* α-Al2O3 (R-3c), Ir on Al's site, charge +3, spin 3/2, about C3 symmetry, nucleus: Al with 6 O at 1.78 to 2.12 Å, 2.92 Å from the atom with the most spin, mean of 3 alike: DD-PBE0 on HSE06 geometries aluminum-27 nuclear quadrupole coupling eQV_zz/h -4.57 MHz, spin-up minus spin-down electron count in the atom's Voronoi cell 0.002 electrons
* bare Mo(110) surface, band of the antisymmetric Si-C stretch of CH3 bonded to Mo and Si (one mode per cell) at the reacting site after the step SiMe3(NMe2) → SiMe3* + NMe2*, 1.1 nm² cell: rev-vdW-DF2 (remark: such values missed their lab check in r2SCAN+rVV10; the product may have lower forms) harmonic normal-mode frequency 621 1/cm
* β-Si3N4(10-10) covered with NH2 (4.5 nm⁻²) and NH (4.5 nm⁻²), band of the twist of NH2 bonded to Hf and Si (mixed with the wag of NH2 bonded to Hf and Si; one mode per cell) at the reacting site after the step N-H* + HfCl4 → N-HfCl3* + HCl, 1.3 nm² cell: DFT-PBEsol (remark: not checked against measurements; the product may have lower forms) absolute IR intensity A per cell (E-field perpendicular to the surface) 18 km/mol
* substrate-free alpha-Al2O3 film (R-3c corundum) with (0001) orientation and 7 layers of cations, indexed on a 4.8 × 4.8 × 13.0 Å cell, 2×2 cell, bare, doped with 2 Ca for Al and 1 O vacancy per 78 Å² cell, dopants in the outermost cation layer: one-shot HSE06 on r2SCAN+rVV10 orbitals and geometries (remark: not checked against measurements; the k-mesh can miss a band edge) depth of the valence band maximum below the vacuum level of the face near the dopants 7.24 eV, ionisation energy of the far face 6.04 eV, EEA at the dopant-side face 2.35 eV, far-side electron affinity 1.16 eV, calculated bandgap energy (counting any surface states) 4.9 eV
* 4H-SiC, complex formed by substitutional Ga on the Si site and the C self-interstitial (Ga_Si–C_i), 4H polytype, charge 0, spin 1/2, on the quasi-cubic site of Si, about Cs symmetry, nucleus: C with 4 Si at 1.86 to 1.90 Å, 3.02 Å from the atom with the most spin, mean of 2 alike: PBEsol on HSE06 geometries ¹³C Fermi contact term a 10.8 MHz, anisotropic ¹³C HFC A_aniso (A∥ = A_iso + 2A_aniso) 1.91 MHz, spin-up minus spin-down electron count in the atom's Voronoi cell 0.018 electrons
* O vacancy with added 2 H near the interface of amorphous Al2O3 on SnO(001), 1.1 Å into the amorphous Al2O3 from interface 1: r2SCAN+rVV10 (remark: one site in one model; this method missed its lab check) aluminum-hydrogen bond length, charge state 0 1.602 Å, harmonic wavenumber of the Al-H stretching vibration for charge state 0 1821 1/cm, anharmonic Al–H stretching frequency, charge state 0 1762 1/cm, harmonic ω(Al-D) at charge state 0 1311 1/cm, anharmonic stretch wavenumber of the Al-D bond, charge 0 1280 1/cm
* lone Pt atom adsorbed on Ir(111) with both in-plane lattice constants expanded by 3%: r2SCAN+rVV10 (remark: not checked against measurements; the program warned about an electronic state) Ed (hopping, easiest direction) 0.335 eV
* reaction Sc(N(CH3)2)3* → Sc(CH3NCH2)(N(CH3)2)2* + H* on Al/Sc-terminated Al3Sc(111) precovered with 6.9 CH3 per nm², 2.03 nm² cell: harmonic transition-state theory on RPBE//rev-vdW-DF2 (remark: may be too fast, as any rise to the separated fragments isn't counted; the reactant is unbound in this method, so this means little) 200 °C forward rate constant, log10(k/s⁻¹) -2.1, 300 °C forward rate constant, log10(k/s⁻¹) 0.5, 400 °C forward rate constant, log10(k/s⁻¹) 2.4
* α-cristobalite SiO2(101) slab bearing 4.9 single silanols (≡Si-OH) per square nanometer of surface, band of the O-H stretch of hydrogen-bonded OH bonded to Si (the higher in wavenumber of 2 such; one mode per cell) at the reacting site after the step O-H* + SiMe3(OEt) → O-SiMe2(OEt)* + CH4, 1.6 nm² cell: r2SCAN+rVV10 (remark: the product may have lower forms) d_avg of the bonds involved in the stretching mode 0.973 Å, longitudinal interatomic force constant (Cartesian IFC) of the bond 43.9 eV/Å², H···O hydrogen-bond length 1.91 Å
* MgZnO2, Pmc2₁ phase, with 12.5% of Mg replaced by Ce (2.6 × 10^21 cm^-3), ordered alloy, periodic array of neutral dopants, at the undoped r2SCAN lattice, no spin-orbit coupling: HSE06 on r2SCAN geometries (remark: not checked against measurements) calculated host bandgap before doping 3.845 eV
* bare Ge(100), with buckled dimers (p(2×2)), N atom (in C2H6N; bonded to 2 C, and to Ge of the surface) of the adsorbed product of the step Sn(NMe2)4 → Sn(NMe2)3* + NMe2*, coverage 0.78 per nm²: PBEsol ΔSCF on r2SCAN+rVV10 geometries (remark: its lab check passed, but had no case like this; the product may have lower forms) BE(N 1s) relative to E_vac of the surface prior to adsorption (single-line experimental calibration) 402.76 eV
* amorphous Ga-Zn oxide (Ga:Zn = 5:1), Ga atom (bonded to 5 O at 1.87 to 1.99 Å), defect-free, quenched sample 5: DFT-r2SCAN (remark: such values missed their lab check; a learned potential made the glass) ⁷¹Ga quadrupole coupling constant (C_Q) 22.2 MHz, asymmetry ηQ of the quadrupole coupling tensor 0.16
* bixbyite In2O3 (Ia-3), substitutional Mn on the In site (Mn_In), C2-symmetric In site, charge +2, 2 unpaired electrons: DFT-PBEsol on-site spring constant k_min of manganese in the most compliant direction 17.8 eV/Å², intermediate principal on-site spring constant k_mid of manganese 25.0 eV/Å², on-site force constant of Mn along the stiffest direction 25.8 eV/Å²
* silicon (amorphous, hydrogenated, 10 at.% H, cell formula H12Si108), reaction Si-Si + CH3OH → Si-OCH3 + H-Si of one molecule with one Si-Si bond, at one 2.38 Å bond picked as typical, with the attacked Si bonded to 4 Si, and the leaving Si to 4 Si at angles of 96°, 110° and 131° to the bond: r2SCAN on r2SCAN+rVV10 geometries (remark: not checked against measurements; a learned potential made the glass; some cells of the glass have a lower form) energy of the pre-reaction complex relative to the gas-phase molecule and the bare glass 0.25 eV
* melt-quenched amorphous InGaZnO4 (quench rate 3 K/ps), Ga atom (bonded to 4 O; 3.67 Å from the defect) at an O vacancy (charge +2; the missing O was bonded to 1 In, 1 Ga and 1 Zn; nearest metals In at 2.1 Å, Ga at 2.4 Å, Zn at 2.7 Å, Ga at 3.6 Å and Ga at 3.7 Å): DFT-r2SCAN (remark: not checked against measurements; a learned potential made the glass; includes a lasting rearrangement of the glass; without the cell's charged background, about 0.2 eV higher per unit of positive charge; with the core hole its sign may differ) ΔEB(Ga 1s, initial state) with respect to the pristine-film Ga average 0.19 eV, defect-induced initial-state shift in the Ga 1s binding energy of the same atom 0.02 eV
* monolayer boron phosphide on a polar monolayer of α-In2Se3-type Ga2S3, 2×2 on √3×√3 cells, rotated by 30°, the polar layer strained to fit, the polar layer's dipole away from boron phosphide, which lies on its sixfold side: rev-vdW-DF2 (remark: not checked against measurements; rough, as the gap is nearly or fully closed) vacuum-aligned VBM (upper-side vacuum) -5.355 eV, conduction band edge with respect to the vacuum level above the slab -5.335 eV
* hydroxylated monoclinic HfO2(-111) surface with terminal and bridging OH densities of 2.3 and 2.3 nm⁻², respectively, reaction O-H* + Cu(hfac)(vtms) → O-Cu(vtms)* + Hhfac (first ligand exchange; vtms = vinyltrimethylsilane), 1.31 nm² cell: rev-vdW-DF2//r2SCAN+rVV10 (remark: r2SCAN+rVV10 missed its lab check on barriers; a higher saddle may lie on the way; a lower path may exist; other bonds change too; the path ends above the lowest product, and the step's own rise may be far lower) energetic span of the reaction path, desorption included (largest rise from any state to a later one) 2.22 eV
* GB diffusion of S in fcc Cu, Σ9 (114)[1-10] symmetric tilt boundary: RPBE (remark: the same calculation in r2SCAN missed its lab check) activation enthalpy of diffusion in the [1-10] direction, including any defect formation enthalpy 0.94 eV, activation enthalpy of diffusion in the [22-1] direction, including any defect formation enthalpy 1.16 eV, activation energy difference relative to bulk diffusion, along the easiest direction -0.34 eV, Qgb − Qv + E_seg (minimum over directions, E_seg < 0 for segregation) -0.75 eV
* Co (P6_3/mmc), (30-34) facet, unreconstructed, terrace ending in a close pair of planes, vicinal to (10-11), lowest-energy edge termination in PBEsol, whose least coordinated atom is Co with 7 neighbours: DFT-PBEsol (remark: not checked against measurements) specific surface energy 2.9 J m-2; vs experimental value: Co (Fm-3m): mean surface energy 1.95 J/m² (solid at melting point)
* 2H-phase WS2 (P63/mmc) with 2.08% Cl-for-S substitution (dopant concentration 7.7×10²⁰ cm⁻³), bulk layered crystal, periodic array of neutral dopants, at the undoped r2SCAN+rVV10 lattice, site symmetry 3m, no spin-orbit coupling: LAK on r2SCAN+rVV10 geometries (remark: not checked against measurements; another form is close in energy, and other methods may prefer it; its carriers are neither clearly free nor bound) doping-induced valence band edge shift (aligned at the host cores) -0.032 eV, valence-band-edge spectral weight after doping 99 %, Cl share of the VB edge 0.2 %, Ev(minority spin) − Ev(majority spin) 0.031 eV, CBM shift upon doping, with host-core alignment -0.074 eV, spectral weight retained by the conduction band edge 88 %
* amorphous 1:2:1 indium-gallium-zinc oxide, Ga atom (neighbours O at 1.85, 1.96, 1.97 and 2.19 Å; H at 1.60 Å; nearest metal Ga at 3.04 Å; 1.6 Å from the defect) at interstitial H (charge -1; as H on metal; nearest metals Ga at 1.6 Å, Zn at 2.1 Å, In at 2.8 Å, Zn at 3.0 Å and Zn at 3.2 Å): HSE06 ΔSCF on r2SCAN geometries (remark: not checked against measurements; a learned potential made the glass; usually not the lowest form at this charge; without the cell's charged background, about 0.2 eV higher per unit of positive charge) EB(Ga 2p) − ⟨EB(Ga 2p, defect-free film)⟩ -0.32 eV
* zinc telluride (ZnTe) (F-43m), in tension along [110], other stresses relaxed: DFT-r2SCAN σ_true at 1% tensile strain 0.68 GPa, σ_true at 2.5% tensile strain 1.60 GPa, σ_true at 5% tensile strain 2.99 GPa, σ_true at 7.5% tensile strain 4.18 GPa, σ_true at 10% tensile strain 5.19 GPa, σ_true at 12.5% tensile strain 5.96 GPa
* GaAs(110), with one OH on each top Ga and one H on each top As, Si atom (in Cl5Si2; bonded to 3 Cl and Si) of the adsorbed product of the step O-H* + Si2Cl6 → O-Si(SiCl3)Cl2* + HCl (SiCl3 = trichlorosilyl), coverage 0.74 per nm²: r2SCAN+rVV10 (remark: the surface is metastable, as it has a lower form; the product may have lower forms) min. Si-Cl bond distance 2.04 Å, maximum Si–Cl bond length 2.06 Å, internuclear distance of the silicon-silicon bond 2.34 Å, height z (z = 0 at the top heavy atom of the adsorbate-free surface) 2.9 Å
* molybdenum sulfide (MoS2) (P6_3/mmc), 2H polytype, in tension along [10-10], other stresses relaxed: r2SCAN+rVV10 ΔV/V0 at 1% tensile strain 0.6 %, ΔV/V0 at 2.5% tensile strain 1.5 %, ΔV/V0 at 5% tensile strain 2.9 %, ΔV/V0 at 7.5% tensile strain 4.3 %, ΔV/V0 at 10% tensile strain 5.7 %, ΔV/V0 at 12.5% tensile strain 7.3 %
* hydrogen-passivated Si0.5Ge0.5(100)-2×1 surface (one H on each dimer atom), Sn atom (in C6H18N3Sn; bonded to 3 N, and to Si of the surface) of the adsorbed product of the step Si-H* + Sn(NMe2)4 → Si-Sn(NMe2)3* + HNMe2, coverage 0.82 per nm²: r2SCAN+rVV10 (remark: one random arrangement of the alloy; the product may have lower forms) min. Sn-N bond distance 2.03 Å, maximum Sn–N bond length 2.05 Å, length of the Sn-Si bond to the substrate 2.59 Å, height z (z = 0 at the top heavy atom of the adsorbate-free surface) 2.4 Å
* the aqueous cleavage of the Ge-Si bond of Ge(SiH3)(OH)F-SiH3 (a cluster model of SiGe) by HF, 3 further explicit waters, etchant at 1 mol/L, associative path: ωB97M-V/C-PCM//B3LYP-D4 (remark: this method missed its lab check) reactant-complex free energy at 25 °C, referenced to the free reactants 22.4 kJ mol⁻¹, free energy of intermediate 1 (adduct) at 25 °C with respect to the separated reactants 33.5 kJ mol⁻¹, Gibbs energy at 25 °C of the second transition state, where the germanium–silicon bond breaks, referenced to infinitely separated reactants 173.9 kJ mol⁻¹, Gibbs free energy change at 25 °C from the separated reactants to the second intermediate, with the bond broken and a new group bonded to the central atom 157.8 kJ mol⁻¹, Gibbs free energy of TS3 (2 H transfers) relative to the separated reactants at 25 °C 165.6 kJ mol⁻¹, ΔG of the product complex vs. separated reactants (25 °C) -12.2 kJ mol⁻¹
* amorphous In-Zn mixed oxide with a molar In-to-Zn ratio of 1:2, In atom (bonded to 6 O; 2.62 Å from the defect) at two interstitial H from a split H2 (charge 0; as one H on metal and a hydroxyl; the metals nearest to either H are Zn at 1.6 Å, Zn at 2.4 Å, Zn at 2.4 Å, Zn at 2.5 Å and In at 2.6 Å): DFT-r2SCAN (remark: not checked against measurements; a learned potential made the glass; with the core hole its sign may differ) ΔEB(In 1s, initial state) with respect to the pristine-film In average -0.13 eV, defect-induced initial-state shift in the In 1s binding energy of the same atom 0.17 eV
* Ga2O3 in the amorphous phase, O atom (bonded to 3 Ga; 3.80 Å from the defect) at interstitial H (charge -1; as a hydroxyl; nearest metals Ga at 2.4 Å, Ga at 2.5 Å, Ga at 2.7 Å, Ga at 2.9 Å and Ga at 3.2 Å): DFT-r2SCAN (remark: not checked against measurements; a learned potential made the glass; metals trap two of the electrons; includes a lasting rearrangement of the glass; without the cell's charged background, about 0.2 eV higher per unit of positive charge; with the core hole its sign may differ) ΔEB(O 1s, initial state) with respect to the pristine-film O average -0.55 eV, defect-induced initial-state shift in the O 1s binding energy of the same atom 0.23 eV
* aluminum nitride (AlN), complex formed by substitutional Zn on the Al site and a N-site vacancy (Zn_Al–V_N), net spin 0 μB at charge 0 and 1 μB at charge -1: HISS (remark: such values missed their lab check) Franck–Condon relaxation energy in charge state 0 after a vertical transition from charge state -1 0.96 eV, Huang–Rhys factor in charge state 0, starting from the geometry of charge state -1 20, effective phonon energy at charge 0, 0/-1 configuration coordinate 42 meV, Franck–Condon relaxation energy in charge state -1 after a vertical transition from charge state 0 0.92 eV, Huang–Rhys factor in charge state -1, starting from the geometry of charge state 0 19, effective phonon energy at charge -1, 0/-1 configuration coordinate 43 meV
* amorphous Zr2Al2O7, one triplet O2 molecule: PBE0-D3(BJ) on r2SCAN+rVV10 geometries (remark: not checked against measurements; a learned potential made the glass; the search can miss sites where the gas takes an electron or reacts; in some cells the gas is partly an ion, which semilocal DFT favours, or some of the gas's spin passes to the glass) solution energy at the most stable site (relative to the free gas, negative if bound, median of 5 cells) 1.27 eV
* the reaction CH2C(O)CHC(O)O* → CHC(O)CHC(O)O* + H* on Pt(111): harmonic transition-state theory on optB88-vdW//rev-vdW-DF2 (remark: the same calculation in rev-vdW-DF2 missed its lab check on barriers) 200 °C forward rate constant, log10(k/s⁻¹) 2.7, 300 °C forward rate constant, log10(k/s⁻¹) 4.5, 400 °C forward rate constant, log10(k/s⁻¹) 5.8, lg(k_rev/s⁻¹) at 300 °C, site-normalised, unit coverages 6.9
* substitutional fluorine impurity (F_O) in amorphous In-Ga-Zn-O of composition In:Ga:Zn = 2:1:3, at an O site originally bonded to Zn at 1.98 Å, Zn at 2.02 Å, In at 2.07 Å, In at 2.23 Å: DFT-r2SCAN (remark: a learned potential made the glass; not checked against measurements; one site in one model) Fermi level, counted upwards from the conduction band minimum, at which the ion takes two electrons and parts into a neutral O vacancy and a distant ion (charge +1) 0.54 eV